DFT results

At the r²SCAN-D4//ωB97X-D3(BJ) level, the gas-phase dissociative ionization e⁻ + SnEtCl → SnCl + C2H5⁺ + 2 e⁻ (remark: not checked against measurements) shows a thermodynamic threshold (T = 0 K) of 10.23 eV. According to ωB97M-V//ωB97X-D3(BJ), the gas-phase ion-pair formation e⁻ + CHF3 → CF3⁺ + H⁻ + e⁻ (remark: not checked against measurements) has a thermodynamic threshold (T = 0 K) of 12.68 eV.